DFT results

compound; symmetry; method; result
Pd12Au6Sn; R-3; r²SCAN; "nearest neighbours (Pd–Pd) 2.79 Å; nearest neighbours (Pd–Au) 2.80 Å; nearest neighbours (Pd–Sn) 2.80 Å"
SrGaTeO5; C2/c; r²SCAN; "nearest neighbours (Ga–O) 1.85 Å; nearest neighbours (Te–O) 1.99 Å; nearest neighbours (Sr–O) 2.52 Å"
K2InAs2; C2/m; r²SCAN+rVV10; "nearest neighbours (As–As) 2.54 Å; nearest neighbours (In–As) 2.71 Å; nearest neighbours (K–As) 3.16 Å"
ZrGeTe3Se; Cmc21; r²SCAN+rVV10; "nearest neighbours (Ge–Se) 2.53 Å; nearest neighbours (Ge–Te) 2.69 Å; nearest neighbours (Te–Te) 2.74 Å; nearest neighbours (Zr–Se) 2.88 Å"
AcAlIrO6; P312; r²SCAN; "nearest neighbours (Al–O) 1.91 Å; nearest neighbours (Ir–O) 1.93 Å; nearest neighbours (Ac–O) 2.52 Å"
YS2Br2; P-1; r²SCAN+rVV10; "nearest neighbours (S–S) 1.99 Å; nearest neighbours (Y–Br) 2.78 Å"
Ca3MgAu4; P4/mmm; r²SCAN; "nearest neighbours (Mg–Au) 2.90 Å; nearest neighbours (Ca–Au) 3.11 Å"
Co4Al5Si; C2/m; r²SCAN; "nearest neighbours (Co–Si) 2.28 Å; nearest neighbours (Co–Al) 2.38 Å"
AlVO3; P21/m; r²SCAN+U; "nearest neighbours (Al–O) 1.76 Å; nearest neighbours (V–O) 2.02 Å"
TiPt; Cmcm; r²SCAN; nearest neighbours (Ti–Pt) 2.60 Å
TlNpCl6; P-31c; r²SCAN+U; "nearest neighbours (Np–Cl) 2.53 Å; nearest neighbours (Tl–Cl) 3.22 Å"
BaCuIn2; Cmcm; r²SCAN; "nearest neighbours (Cu–In) 2.69 Å; nearest neighbours (Ba–Cu) 3.49 Å"
MnIrPt14; Amm2; r²SCAN; "nearest neighbours (Ir–Pt) 2.74 Å; nearest neighbours (Mn–Pt) 2.74 Å; nearest neighbours (Pt–Pt) 2.75 Å"
Fe2CrGe; F-43m; r²SCAN; "nearest neighbours (Fe–Cr) 2.53 Å; nearest neighbours (Fe–Fe) 2.53 Å; nearest neighbours (Fe–Ge) 2.53 Å"
C5H9N9; P21/m; r²SCAN+rVV10; "nearest neighbours (C–H) 1.09 Å; nearest neighbours (N–N) 1.31 Å; nearest neighbours (C–N) 1.33 Å"
NaHf2(AsO4)3; R-3c; r²SCAN; "nearest neighbours (As–O) 1.67 Å; nearest neighbours (Hf–O) 2.03 Å; nearest neighbours (Na–O) 2.49 Å"